DFT results

Within B3LYP, Al3PAs2 (space group Imm2) (-1.5% biaxial strain in the (001) plane) is found to have a calculated minimum direct energy gap of 2.927 eV. Within HSE06 hybrid DFT, FeCuN (space group P4/nmm) (remark: doubtful) is found to have a formation energy of 0.16 eV atom⁻¹. CdIn2Te2Se2 (space group C2) was studied in DFT (PBEsol), where its max. Γ phonon freq. (computed cell) equals 195.4 cm⁻¹ and its reciprocal of the direction-averaged inverse hole effective mass equals 0.150 m_e. Mg₂CdZn₂S₅ (space group I4̄m2, tetragonal) ((001)-plane biaxial strain: +3%, cell clamped out of plane) was studied in DFT (PBEsol) (remark: without LO-TO splitting), where its maximum zone-center phonon frequency (no LO-TO splitting) equals 377 cm⁻¹. Within SevenNet-l3i5 (machine-learned potential), Bi₂Sn₃P₆ (space group R3m, rhombohedral) is found to have a mean atomic volume of 23.1 Å^3/atom. Within PET-OMat-S (machine-learned potential), NiPt₂Au₉ (space group C2/m, monoclinic) ((001) biaxial strain, ε = +1.5%) (remark: without LO-TO splitting) is found to have a maximum zone-center phonon frequency (no LO-TO splitting) of 176 cm⁻¹. LaIrSb (space group I41md) was studied in MS-PBEl, where its formation energy equals -0.85 eV atom⁻¹. Within MACE-MPA-0 (machine-learned potential), Ag₂GaAlSe₄ (space group I4̄2m, tetragonal) is found to have a bulk modulus B of 49 GPa. Within r2SCAN meta-GGA, pseudocubic Si₃P₄ (space group P4̄3m, cubic) ((110) biaxial strain, ε = -0.75%) is found to have an E(ε) − E(0) of 1.310 meV/atom and a ⟨σ∥⟩ (tension positive) of -1.468 GPa. Within DFT (PBEsol), changchengite (IrBiS) (remark: doubtful) is found to have a static dielectric constant ε0 of 31.3. Within DFT-LDA, TaRuGe (space group P-6m2) is found to have a calculated VBM–CBM gap of 0.00 eV. Within DFT-LDA, CoCrN2 (space group P63mc) is found to have a DOS near EF (about ±0.2 eV) of 0.664 states/eV per atom. Within WC, Gd3GaO (space group Pm-3m) (-3.6% uniaxial strain along [001]) (remark: not the ground state) is found to have a total magnetic moment per atom of 4.26 μ_B/atom. Within BEEF-vdW, Ga₂Sc₂AlN₅ (space group R3m, rhombohedral) is found to have a mean atomic volume of 10.2 Å^3/atom. Within DFT (PBEsol), AlAsO4 (space group P3121) (-0.75% biaxial strain in the (0001) plane) is found to have an E(ε) − E(0) of 0.296 meV/atom and a ⟨σ∥⟩ (tension positive) of -0.467 GPa. ZrTi3N4 (space group Pmmm) was studied in HSE06 hybrid DFT (remark: doubtful: it includes the strain energy of another functional's geometry), where its formation energy equals -1.79 eV atom⁻¹. Ba₄SrTe₅ (space group R3̄m, rhombohedral) (uniaxially strained by +3.6% along [0001]) was studied in SevenNet-0 (machine-learned potential), where its mean atomic volume equals 43.2 Å^3/atom. IrN₂ (space group P2₁/c, monoclinic) (uniaxially strained by +1.5% along [100]) was studied in DFT (PBEsol), where its mean atomic volume equals 9.1 Å^3/atom. BaPbSe₂ (space group P6₃/mmc, hexagonal) was studied in HSE06 hybrid DFT, where its wavenumber of the lowest-lying optical phonon at the Brillouin zone centre (negative if imaginary) equals 27.46 cm⁻¹. B₆Sb₅P (space group P31m, trigonal) (sheared by +3% between the [112̄0] and [0001] axes) was studied in r2SCAN meta-GGA, where its average nearest-neighbor distance equals 2.131 angstrom, its shortest bond length from P to its first coordination sphere equals 1.981 angstrom and its maximum distance from P to its first-shell neighbors equals 2.001 angstrom. Within HSE06 hybrid DFT, NiCu₂In₄ (space group R3̄m, rhombohedral) ((0001) biaxial strain, ε = +3%) (remark: without LO-TO splitting) is found to have a maximum zone-center phonon frequency (no LO-TO splitting) of 235 cm⁻¹. Rb4AuI3 (space group Cmmm) was studied in MACE-MPA-0 (machine-learned potential), where its wavenumber of the lowest-lying optical phonon at the Brillouin zone centre (negative if imaginary) equals 19.21 cm⁻¹. Ca₂HfZrAs₄ (space group P2/m, monoclinic) was studied in vdW-DF2, where its formation energy equals -1.21 eV atom⁻¹. Within MACE-MPA-0 (machine-learned potential), CoAl₂ (space group Fm3̄m, cubic) is found to have a mean atomic volume of 14.8 Å^3/atom.